Simulation summary

1. SrCuCrTe3 (#63): r2SCAN + SOC orbital moments (spins along b, Cu) 0.000 μB, orbital moments (spins along b, Cr) 0.031 μB, orbital moments (spins along a, Cu) -0.002 μB, orbital moments (spins along a, Cr) 0.020 μB
2. RbY2CuS4 (#63): r2SCAN elastic constant (C44) 27.7 GPa, elastic constant (C55) 33.0 GPa, elastic constant (C66) 44.7 GPa